Simulation summary

r²SCAN+U+rVV10 shifted to the HSE06 gap predicts that silver manganese tin bromide (Ag₂MnSnBr₆) (#148) has a no(589 nm) of 2.31 and a c-axis refractive index at 589 nm of 2.34.

r²SCAN+rVV10 shifted to the HSE06 gap gives C₇H₇N₅ (#14) a refractive index along the a axis at 589 nm of 1.59, a refractive index along the b axis at 589 nm of 1.96 and a refractive index along c* at a wavelength of 589 nm of 2.01.

r²SCAN+rVV10 shifted to the HSE06 gap predicts that Rb₂Tl₂Se₂S (#12) has a refractive index at 589 nm in a direction 53° from the a axis of 0.02, a principal index of refraction at λ = 589 nm with vibration direction 22° from c of 2.52 and a refractive index along the b axis at 589 nm of 3.38.

r²SCAN shifted to the HSE06 gap predicts that RbLa(SO4)2 (P2/c) has a principal index of refraction at λ = 589 nm with vibration direction 21° from c of 1.56, a refractive index along the b axis at 589 nm of 1.59 and a refractive index at 589 nm in a direction 16° from the a axis of 1.60.

r²SCAN+rVV10 shifted to the HSE06 gap gives holmium telluride (Ho₂Te₃) (#70) a refractive index along the a axis at 589 nm of 3.78, a refractive index along the b axis at 589 nm of 3.68 and a c-axis refractive index at 589 nm of 3.71.

r²SCAN shifted to the HSE06 gap gives gamma-Bi₂MoO₆ a refractive index along the a axis at 589 nm of 2.52, a refractive index along the b axis at 589 nm of 2.54 and a c-axis refractive index at 589 nm of 2.43.

r²SCAN shifted to the HSE06 gap predicts that NaTl(SeO₄)₂ (#12) has a refractive index at 589 nm in a direction 26° from the a axis of 1.82, a refractive index along the b axis at 589 nm of 1.83 and a principal index of refraction at λ = 589 nm with vibration direction 25° from c of 1.87.

r²SCAN shifted to the HSE06 gap predicts that gallium aluminum nitride (GaAlN₂) (#156) has a no(589 nm) of 2.14 and a c-axis refractive index at 589 nm of 2.17.

r²SCAN shifted to the HSE06 gap predicts that Sr2NpHfO6 (C2/m) has a refractive index along the b axis at 589 nm of 1.97, a refractive index at 589 nm in a direction 16° from the a axis of 1.97 and a principal index of refraction at λ = 589 nm with vibration direction 19° from c of 1.99.

r²SCAN+rVV10 shifted to the HSE06 gap gives CsLiPuS3 (P21/m) a refractive index at 589 nm in a direction 17° from the a axis of 2.12, a principal index of refraction at λ = 589 nm with vibration direction 37° from c of 2.57 and a refractive index along the b axis at 589 nm of 2.56.

r²SCAN+rVV10 shifted to the HSE06 gap predicts that cesium bismuth copper chloride (CsBiCuCl₆) (#5) has a principal index of refraction at λ = 589 nm with vibration direction 36° from c of 1.78, a refractive index along the b axis at 589 nm of 1.89 and a refractive index at 589 nm in a direction 42° from the a axis of 1.90.

r²SCAN+rVV10 shifted to the HSE06 gap gives C₆H₁₂N₂O₇P₂ (#2) a real part of the refractive index at 589 nm with the electric field 34° off the b axis of 1.55, a refractive index at 589 nm in a direction 41° from the a axis of 1.72 and a principal index of refraction at λ = 589 nm with vibration direction 36° from c of 1.75.